Calculated properties

Compound & Case & Method & Remark & Result \\
\hline
thermal ALD of PtSi on Si-terminated PtSi(011) (b < a < c setting) using Pt(acac)2 followed by SiH$_3$CH$_3$ & doses: 10 Pa for 2 s then 100 Pa for 10 s, with 5 s purges, acac: acetylacetonate & a mean-field microkinetic model on rev-vdW-DF2 (worse than guessing on published processes) & this model missed its lab check; the model has no sink for the precursor's carbon, so any that stays limits growth; saturation is unsure, as dense layers rebuild the surface; no growth of PtSi, with solid SiO2 favoured; that may be false, as this functional puts deposition too far uphill & net Pt deposition per ALD cycle at 100 °C 0.00 atoms/nm²; net Si deposition per ALD cycle at 100 °C 0.00 atoms/nm² \\
thermal ALD of Pt on Pt(111) from MeCpPtMe3, then N$_2$O & doses: 10 Pa for 2 s then 100 Pa for 10 s, with 5 s purges & a mean-field microkinetic model on rev-vdW-DF2 (worse than guessing on published processes) & this model missed its lab check; the model has no sink for the precursor's carbon, so any that stays limits growth; self-limited growth & net Pt deposition per ALD cycle at 400 °C 2.5 atoms/nm² \\